Calculated properties

compound	symmetry	case	functional	remark	result
ScZrFeGe2 (scandium zirconium iron germanide)	C2/m	-	r2SCAN+rVV10	-	DOS within ~0.2 eV of EF 0.644 states/eV per atom
TiCr4Mo2 intermetallic	R-3m	-	DFT-PBEsol	-	DOS within ~0.2 eV of EF 0.561 states/eV per atom
Mn5Fe2Co3 intermetallic	P4/mmm	-1% biaxial strain in the (100) plane	DFT-PBEsol	doubtful: the average over energy may be far from the value at the Fermi level itself, and can even change the other way	DOS within ~0.2 eV of EF 0.964 states/eV per atom
Ti2NbAl5 intermetallic	I4/mmm	+6.75% shear strain between [100] and [001]	DFT-PBEsol	-	DOS within ~0.2 eV of EF 0.637 states/eV per atom; E(ε) − E(0) 24.92 meV/atom; stress in shear 7.500 GPa
Ba2PdO3 (barium palladium oxide)	Immm	on the lattice of Sr2PdO3	vdW-DF-cx	-	DOS within ~0.2 eV of EF 0.132 states/eV per atom
Ca2SmIr intermetallic	Cmcm	-	r2SCAN+SOC	-	DOS within ~0.2 eV of EF 1.160 states/eV per atom; largest on-site spin moment 5.358 μ_B; largest single-atom μ_orb (magnitude) 0.631 μ_B
MoPd7 intermetallic	I4/mmm	-1.5% biaxial strain in the (100) plane	r2SCAN+SOC	-	DOS within ~0.2 eV of EF 0.832 states/eV per atom
Pu2Co intermetallic	P-62m	-	DFT (LDA)	-	DOS within ~0.2 eV of EF 3.495 states/eV per atom; spin polarization near EF 69.06 %; largest on-site spin moment 4.697 μ_B
MnRu3Al2 intermetallic	P4/mmm	-	DFT (LDA)	not the ground state	DOS within ~0.2 eV of EF 0.680 states/eV per atom; spin polarization near EF 35.77 %; largest on-site spin moment 2.231 μ_B; M_orb for the most magnetic atomic species 0.038 μ_B
ordered Mo0.5W0.5Pt2	C2/m	-	vdW-DF-C09	-	DOS within ~0.2 eV of EF 0.578 states/eV per atom
Sc2InN	R-3m	+2% uniaxial strain along [0001]	DFT-r2SCAN	-	DOS within ~0.2 eV of EF 0.498 states/eV per atom; average vF 4.717 10⁵ m/s; E(ε) − E(0) 3.971 meV/atom; applied uniaxial stress (σ > 0 for tension) 3.830 GPa
Nb5Ru intermetallic	Cmmm	-	DFT-PBEsol	-	DOS within ~0.2 eV of EF 0.744 states/eV per atom